Simulation summary

Crystal & Case & Functional & Remark & Result \\
\hline
bare Mo(110) & reaction MoF6 → MoF4* + F* + F* at a full inhibitor layer of acetic acid (bound by AcOH → C2H3O* + O* + ½ H2; 3.9 per nm²), less one molecule per cell,, 1.54 nm² cell, gas at 10 Pa & transition-state theory on optB88-vdW//r2SCAN+rVV10 & not checked against measurements; from a constrained structure, not a true saddle; other bonds change too; with estimated vibrations & log10 of net reaction events per site per second at 250 °C, disregarding competing reactions 4.2; log10 of net reaction events per site per second at 400 °C, disregarding competing reactions 1.4; log10 of net reaction events per site per second at 550 °C, disregarding competing reactions -1.1 \\
a-SiO2 with an OH site density of 4.1 sites/nm² & reaction O-H* + Ru(EtCp)2 → O-Ru(EtCp)* + EtCpH (Ru(EtCp)2 = bis(ethylcyclopentadienyl)ruthenium) at a full inhibitor layer of acetic acid (bound by AcOH + OH* → C2H3O2* + H2O; 3.4 per nm²), less one molecule per cell,, 1.45 nm² supercell, gas pressure 10 Pa & transition-state theory on rev-vdW-DF2//r2SCAN+rVV10 & not checked against measurements; one patch of a glass that a learned potential made; the slab has a lower form; with estimated vibrations & log10 of net reaction events per site per second at 150 °C, disregarding competing reactions -18.9 \\
pristine Ru(0001) & reaction Hf(NMe2)4 → Hf(NMe2)3* + NMe2* (Hf(NMe2)4 = tetrakis(dimethylamido)hafnium) at a full inhibitor layer of butylsilane (bound by SiH3(nBu) → SiC4H10* + H2; 6.3 per nm²), 1.57 nm² supercell, gas pressure 10 Pa & transition-state theory on rev-vdW-DF2//r2SCAN+rVV10 & not checked against measurements; a surface atom is drawn up, over an unknown barrier; from a constrained structure, not a true saddle; its electronic state is in doubt; the final products' energy is unknown; the inhibitors move aside, over an unknown barrier; the reference layer relaxed to a lower form; with estimated vibrations & log10 of net reaction events per site per second at 150 °C, disregarding competing reactions -83.6; log10 of net reaction events per site per second at 250 °C, disregarding competing reactions -68.9; log10 of net reaction events per site per second at 350 °C, disregarding competing reactions -58.9 \\
bare amorphous HfO2 surface & reaction O-[C3H9Si]* + Hf(NMe2)4 → O-Hf(NMe2)3* + [C3H9Si]NMe2 (Hf(NMe2)4 = tetrakis(dimethylamido)hafnium) at a full inhibitor layer of (dimethylamino)trimethylsilane (bound by SiMe3(NMe2) → SiC3H9* + C2H6N*; 0.8 per nm²), 1.19 nm² supercell, gas pressure 10 Pa & transition-state theory on HSE06-D3(BJ)//r2SCAN+rVV10 & not checked against measurements; one patch of a glass that a learned potential made; with estimated vibrations & log10 of net reaction events per site per second at 150 °C, disregarding competing reactions -3.2; log10 of net reaction events per site per second at 250 °C, disregarding competing reactions -2.4; log10 of net reaction events per site per second at 350 °C, disregarding competing reactions -3.4 \\
Si(100)-(2×1) with one Si–OH and one Si–H per dimer and all Si–OH sites along the same edge of the row & reaction O-H* + HfCp(NMe2)3 → O-Hf(NMe2)3* + CpH (HfCp(NMe2)3 = (cyclopentadienyl)tris(dimethylamido)hafnium), 1.18 nm² supercell, gas pressure 10 Pa & transition-state theory on r2SCAN+rVV10 & this method missed its lab check on sticking probabilities; a higher saddle may lie on the way; a lower path may exist; with estimated vibrations & log10 of net reaction events per site per second at 150 °C, disregarding competing reactions -3.7; log10 of net reaction events per site per second at 250 °C, disregarding competing reactions -3.6; log10 of net reaction events per site per second at 350 °C, disregarding competing reactions -3.5; log10 of net reaction events per site per second at 450 °C, disregarding competing reactions -3.4 \\
pristine Cu(111) & reaction Ru(tmm)(CO)3 → Ru(tmm)(CO)2* + CO* (Ru(tmm)(CO)3 = tricarbonyl(trimethylenemethane)ruthenium) at a full inhibitor layer of HCOOH (bound by HCOOH → CHO2* + ½ H2; 6.7 per nm²), less one molecule per cell,, 1.48 nm² supercell, gas pressure 10 Pa & transition-state theory on optB88-vdW//r2SCAN+rVV10 & not checked against measurements; from a constrained structure, not a true saddle; the inhibitors move aside, over an unknown barrier; the product can fall back, so it assumes a further step that takes 1 s; the top may be a constrained point on the way into the layer; with estimated vibrations & log10 of net reaction events per site per second at 150 °C, disregarding competing reactions -13.2; log10 of net reaction events per site per second at 250 °C, disregarding competing reactions -13.2; log10 of net reaction events per site per second at 350 °C, disregarding competing reactions -13.2 \\
bare W(110) & reaction [C4H9S]* + Hf(OtBu)4 → OtBu* + [C4H9S]Hf(OtBu)3 (Hf(OtBu)4 = tetrakis(tert-butoxo)hafnium) at a full inhibitor layer of butanethiol (bound by BuSH → C4H9S* + ½ H2; 6.1 per nm²), 1.48 nm² cell, gas at 10 Pa & transition-state theory on rev-vdW-DF2//r2SCAN+rVV10 & not checked against measurements; a surface atom is drawn up, over an unknown barrier; an inhibitor lifts off the surface, over an unknown barrier; from a constrained structure, not a true saddle; the final products' energy is unknown; with estimated vibrations & log10 of net reaction events per site per second at 150 °C, disregarding competing reactions -110.7; log10 of net reaction events per site per second at 250 °C, disregarding competing reactions -91.0; log10 of net reaction events per site per second at 350 °C, disregarding competing reactions -77.5 \\
clean TiN(100) surface & reaction Hf(MeCp)2Me2 → Hf(MeCp)Me2* + MeCp* (Hf(MeCp)2Me2 = dimethylbis(methylcyclopentadienyl)hafnium), 1.78 nm² supercell, gas pressure 10 Pa & transition-state theory on r2SCAN+rVV10 & this method missed its lab check on sticking probabilities; the product can fall back, so it assumes a further step that takes 1 s; with estimated vibrations & log10 of net reaction events per site per second at 150 °C, disregarding competing reactions -5.2; log10 of net reaction events per site per second at 250 °C, disregarding competing reactions -6.7; log10 of net reaction events per site per second at 350 °C, disregarding competing reactions -8.1; log10 of net reaction events per site per second at 450 °C, disregarding competing reactions -9.1 \\